Calculated properties

[r2SCAN] hexagonal strontium nickel silver arsenide (Sr2NiAgAs2) (space group P-6m2): field gradient Vzz (Sr) = -1.75 ×10²¹ V/m², field gradient's asymmetry (Sr) = 0.00, quadrupole coupling size (Sr) = 12.9 MHz, highest NQR line (Sr) = 2.15 MHz, field gradient Vzz (Ag) = 20.6 ×10²¹ V/m², field gradient's asymmetry (Ag) = 0.00
[r2SCAN] tetragonal ordered Hf0.5Zr2Ti0.5Si2 (space group P4/m): field gradient Vzz (Hf) = 5.45 ×10²¹ V/m², field gradient's asymmetry (Hf) = 0.00, quadrupole coupling size (Hf) = 444 MHz, highest NQR line (Hf) = 95.2 MHz, field gradient Vzz (Zr) = -1.61 ×10²¹ V/m², field gradient's asymmetry (Zr) = 0.17